Calculated properties

According to rev-vdW-DF2, Rb3KSr3Bi(CO3)4SF3 in Pmm2 has a ρ of 3.78 g/cm³ and a ΔE vs. competing phases of 30 meV per atom.

At the r2SCAN+rVV10 level, Cu3Ge5P6 in I-43m shows a ρ of 4.99 g/cm³, a ΔE vs. competing phases of 84 meV per atom and an atomization energy per atom of 3.89 eV atom⁻¹.